Calculated properties

crystal; case; method; remark; result
amorphous In-Ga-Zn oxide (In:Ga:Zn = 1:4:1); O atom (bonded to 2 In and 1 Ga at 1.82 to 2.12 Å), defect-free, quenched sample 8; r2SCAN with semicore states; "such values missed their lab check; a learned potential made the glass"; C_Q (e²qQ/h) of ¹⁷O 5.10 MHz
amorphous In-Zn-O with In:Zn = 2:1; "O atom (bonded to 3 In and 2 Zn; 2.79 Å from the defect) at an O vacancy (charge +2; the missing O was bonded to 3 In; nearest metals In at 1.9 Å, In at 2.2 Å, In at 2.5 Å, In at 3.0 Å and In at 3.2 Å)"; r2SCAN; "such values missed their lab check; a learned potential made the glass"; "C_Q (e²qQ/h) of ¹⁷O -2.17 MHz; asymmetry parameter of the nuclear quadrupole interaction 0.78"
amorphous phase of In-Ga-Zn-O with 1:1:2 cation stoichiometry; "O atom (bonded to 1 Ga and 3 Zn; to 3 Zn without the defect; 3.56 Å from the defect) at interstitial H (charge +1; as a hydroxyl; nearest metals Ga at 2.5 Å, In at 2.7 Å, Zn at 2.7 Å, Zn at 2.7 Å and Zn at 2.9 Å)"; r2SCAN; "such values missed their lab check; a learned potential made the glass"; "C_Q (e²qQ/h) of ¹⁷O -1.57 MHz; asymmetry parameter of the nuclear quadrupole interaction 0.41"
amorphous phase of In-Ga-Zn-O with 3:2:1 cation stoichiometry; "O atom (bonded to 1 In, 1 Ga and 2 Zn; 3.10 Å from the defect) at interstitial H (charge +1; as a hydroxyl; nearest metals Ga at 2.2 Å, Ga at 2.4 Å, Zn at 2.5 Å, In at 3.0 Å and In at 3.0 Å)"; r2SCAN; "such values missed their lab check; a learned potential made the glass"; "C_Q (e²qQ/h) of ¹⁷O -4.45 MHz; asymmetry parameter of the nuclear quadrupole interaction 0.10"
amorphous phase of In-Ga-Zn-O with 1:3:6 cation stoichiometry; "O atom (bonded to 1 Ga and 2 Zn; 3.47 Å from the defect) at an O vacancy holding one H (charge -1; as H on metal; the missing O was bonded to 1 Ga and 3 Zn; nearest metals Zn at 1.7 Å, Ga at 1.8 Å, Zn at 2.1 Å, Zn at 2.1 Å and Ga at 3.4 Å)"; LAK on r2SCAN geometries; "such values missed their lab check; a learned potential made the glass; it may ionize in a larger cell; metals trap two of the electrons, and in HSE06 such forms are almost never as stable as charge +1"; C_Q (e²qQ/h) of ¹⁷O 4.25 MHz
amorphous In-Ga-Zn oxide (In:Ga:Zn = 5:1:3); "O atom (bonded to 2 In and 2 Zn; 3.74 Å from the defect) at an O vacancy with one H 3.8 Å away (charge -1; as H on metal; the missing O was bonded to 1 Ga and 2 Zn; the metals nearest to the vacant site are In at 1.6 Å, In at 1.8 Å, Zn at 1.9 Å, Zn at 3.5 Å and In at 3.6 Å)"; HSE06 on r2SCAN geometries; "such values missed their lab check; a learned potential made the glass; it may ionize in a larger cell; metals trap two of the electrons, and in HSE06 such forms are almost never as stable as charge +1"; C_Q (e²qQ/h) of ¹⁷O -1.71 MHz
amorphous phase of In-Ga-Zn-O with 5:1:6 cation stoichiometry; O atom (bonded to 1 In and 3 Zn at 1.96 to 2.12 Å), defect-free, quenched sample 5; LAK on r2SCAN geometries; "such values missed their lab check; a learned potential made the glass"; C_Q (e²qQ/h) of ¹⁷O 2.00 MHz
amorphous In-Zn-O with In:Zn = 1:5; O atom (bonded to 1 In and 3 Zn at 1.94 to 2.06 Å), defect-free, quenched sample 4; r2SCAN with semicore states; "such values missed their lab check; a learned potential made the glass"; C_Q (e²qQ/h) of ¹⁷O 1.48 MHz
amorphous Ga2O3; "O atom (bonded to 3 Ga; 3.91 Å from the defect) at an O vacancy holding one H (charge +1; as H on metal; the missing O was bonded to 3 Ga; nearest metals Ga at 1.7 Å, Ga at 1.9 Å, Ga at 2.3 Å, Ga at 3.0 Å and Ga at 3.7 Å)"; HSE06 on r2SCAN geometries; "such values missed their lab check; a learned potential made the glass"; C_Q (e²qQ/h) of ¹⁷O 4.90 MHz
amorphous In-Ga-Zn oxide (In:Ga:Zn = 2:1:3); "O atom (bonded to 2 Ga and 2 Zn; 2.02 Å from the defect) at an O vacancy (charge +2; the missing O was bonded to 2 Ga and 2 Zn; nearest metals Ga at 1.9 Å, Zn at 2.4 Å, Ga at 2.4 Å, Zn at 2.5 Å and Zn at 3.6 Å)"; HSE06 on r2SCAN geometries; "such values missed their lab check; a learned potential made the glass; includes a lasting rearrangement of the glass"; C_Q (e²qQ/h) of ¹⁷O -3.31 MHz
amorphous Ga-Zn-O with Ga:Zn = 1:1; "O atom (bonded to 2 Ga and 2 Zn; 3.86 Å from the defect) at interstitial H (charge +1; as a hydroxyl; nearest metals Ga at 2.3 Å, Ga at 2.3 Å, Zn at 2.4 Å, Ga at 2.7 Å and Zn at 3.0 Å)"; HSE06 on r2SCAN geometries; "such values missed their lab check; a learned potential made the glass; includes a lasting rearrangement of the glass"; C_Q (e²qQ/h) of ¹⁷O 3.79 MHz
amorphous phase of In-Ga-Zn-O with 3:1:2 cation stoichiometry; "O atom (bonded to 1 In, 1 Ga and 2 Zn; 2.67 Å from the defect) at an O vacancy (charge +2; the missing O was bonded to 2 In, 1 Ga and 1 Zn; nearest metals In at 1.9 Å, Ga at 2.0 Å, In at 2.6 Å, In at 2.9 Å and Zn at 3.2 Å)"; r2SCAN; "such values missed their lab check; a learned potential made the glass; includes a lasting rearrangement of the glass"; "C_Q (e²qQ/h) of ¹⁷O -2.64 MHz; asymmetry parameter of the nuclear quadrupole interaction 0.62"
amorphous In-Ga-Zn oxide (In:Ga:Zn = 2:3:1); "O atom (bonded to 1 In, 1 Ga and 1 Zn; 3.01 Å from the defect) at an O vacancy (charge 0; the missing O was bonded to 3 In; nearest metals In at 1.4 Å, In at 2.1 Å, In at 2.2 Å, Ga at 3.1 Å and Zn at 3.3 Å)"; r2SCAN; "such values missed their lab check; a learned potential made the glass"; "C_Q (e²qQ/h) of ¹⁷O 2.60 MHz; asymmetry parameter of the nuclear quadrupole interaction 0.12"
amorphous In-Zn-O with In:Zn = 1:1; "O atom (bonded to 1 In and 3 Zn; 2.80 Å from the defect) at an O vacancy holding one H (charge -1; as H on metal; the missing O was bonded to 1 In and 3 Zn; nearest metals Zn at 2.2 Å, Zn at 2.2 Å, Zn at 2.2 Å, In at 2.3 Å and Zn at 2.7 Å)"; LAK on r2SCAN geometries; "such values missed their lab check; a learned potential made the glass; it may ionize in a larger cell; metals trap two of the electrons, and in HSE06 such forms are almost never as stable as charge +1; the sign means little, as η is near 1"; C_Q (e²qQ/h) of ¹⁷O 2.52 MHz
amorphous Ga-Zn-O with Ga:Zn = 1:5; "O atom (bonded to 1 Ga and 3 Zn; 2.80 Å from the defect) at an O vacancy holding one H (charge -1; as H on metal; the missing O was bonded to 2 Ga and 1 Zn; nearest metals Ga at 1.6 Å, Zn at 2.0 Å, Ga at 2.9 Å, Zn at 3.0 Å and Zn at 3.3 Å)"; r2SCAN; "such values missed their lab check; a learned potential made the glass; metals trap two of the electrons, and in HSE06 such forms are almost never as stable as charge +1; the sign means little, as η is near 1"; "C_Q (e²qQ/h) of ¹⁷O -2.45 MHz; asymmetry parameter of the nuclear quadrupole interaction 0.97"
amorphous phase of In-Ga-Zn-O with 2:1:2 cation stoichiometry; "O atom (bonded to 2 In and 1 Ga; 3.12 Å from the defect) at interstitial H (charge -1; as H on metal; nearest metals Ga at 1.7 Å, In at 1.8 Å, Zn at 3.0 Å, In at 3.0 Å and Zn at 3.1 Å)"; HSE06 on r2SCAN geometries; "such values missed their lab check; a learned potential made the glass; usually not the lowest form at this charge; includes a lasting rearrangement of the glass"; C_Q (e²qQ/h) of ¹⁷O 5.50 MHz